Crystal, Space group, Case, Method, Remark, Substitution energy [eV]
MoNiAs, P-62m, "point defect Ge_As (3-fold site), 1 out of 9", HSE06 hybrid DFT, -, -0.08
2H-tungsten disulphide, -, "point defect Mg_W, 1 out of 8", DFT-LDA, doubtful: it includes the strain energy of another functional's geometry, 3.72
Sc5Ge3, P63/mcm, "point defect Zr_Sc (8-fold site), 1 out of 20", r2SCAN meta-GGA, -, 0.30
RuNiCu, P3m1, "point defect Ir_Ru, 1 out of 9", HSE06 hybrid DFT, -, -0.52
Cu4In3Sn, Pmm2, "point defect Pb_In (site 2 of 3), 1 out of 12", PET-OMAD-S (machine-learned potential), -, 0.32
C15 TiCo2, Fd-3m, "point defect Rh_Ti, 1 out of 8", PET-OMat-S (machine-learned potential), -, 0.35
CdZnO2, Cm, "point defect In_Cd (site 4 of 4), 1 out of 8", PET-OMAD-S (machine-learned potential), -, -0.91
MgCo6P4, P-6m2, "As substituting for P (9-fold site), 1 in 12", HSE06 hybrid DFT, doubtful: the cell isn't fully relaxed, 1.46